{"compound": "Fe2PtNi5", "space_group": "P4/mmm, tetragonal", "method": "r²SCAN", "remark": "doubtful: it includes the strain energy of another functional's geometry", "E_f [eV/atom]": -0.17}
{"compound": "WNbSiGe", "space_group": "Pmm2, orthorhombic", "method": "MS2", "E_f [eV/atom]": -0.08}
{"compound": "TiZr2SiO8", "space_group": "Cmm2", "method": "MACE-MPA-0 (machine-learned potential)", "E_f [eV/atom]": -3.14}
{"compound": "GaAl5N6", "space_group": "P3m1, trigonal", "method": "PBEsol", "E_f [eV/atom]": -1.35}